DFT results

| Compound | System | Theory | Remark | Result |
|---|---|---|---|---|
| clean β-Si3N4(0001) surface | N atom (bonded to 2 C and Hf) of intact adsorbed Hf(NMe2)4, coverage = 0.67/nm2 | PBEsol ΔSCF on r2SCAN+rVV10 geometries | its lab check passed, but had no case like this; the surface is metastable, as it has a lower form; partly dissociated, with a bond stretched by over 18% | N 1s BE (vs. E_vac of the adsorbate-free surface, one-point calibration to experiment) 403.59 eV; ΔBE(N 1s) vs. the substrate peak 0.78 eV |
| dried a-SiO2 with strained, exposed Si atoms and 1.4 free OH groups per nm² | N atom (bonded to N and C, and to Si of the surface) of intact adsorbed benzotriazole, coverage = 0.69/nm2 | r2SCAN ΔSCF on r2SCAN+rVV10 geometries | its lab check passed, but had no case like this; one small patch, and a learned potential made the glass; the surface is metastable, as it has a lower form | N 1s BE (vs. E_vac of the adsorbate-free surface, one-point calibration to experiment) 407.56 eV |